First-principles data

| Compound | System | Theory | Remark | Oxygen-17 quadrupolar coupling C_Q [MHz] |
|---|---|---|---|---|
| low-density amorphous InGaZnO4 (4.75 g/cm³) | O atom (bonded to 2 In and 1 Ga at 1.91 to 2.12 Å), quenched, defect-free, sample ID 8 | LAK on r²SCAN geometries | such values missed their lab check; a learned potential made the glass | 5.70 |